First-principles data

substitutional Sb on Si site 1 (1 Ti and 3 Si neighbors) in the film of the amorphous Ti0.50Si0.50/Si contact (sample 10) by r2SCAN (unrelaxed, k points: 4, spin orbit: False) => segregation energy ΔE_seg vs. bulk -0.69 eV, ΔSBH for electrons -0.199 eV
Σ3(111) grain boundary in Mo with a vacancy at the compressed site (2-fold supercell) by r2SCAN (on a learned potential's structure, lead ang: 30, mesh ang: 28, transmission mesh ang: 130) => specific resistance 0.848 fΩ m²
combined attack of HF and CH3OH on F3Si–OSiF3 by MP2 (Psi4, basis: jun-cc-pV(Q+d)Z) => energy barrier -0.122 eV
Sn-doped a-Ni0.50(Si,Ge)0.50/Si0.5Ge0.5 contact (sample 2, dopant on Ge site 4 in plane 3, next to 4 Si) by DFT (r2SCAN) => change in volume relative to the undoped structure 6.22 Å³, residual energy (dopant removed) -0.0031 eV, magnitude of the volume change remaining once the dopant is removed 0.30 Å³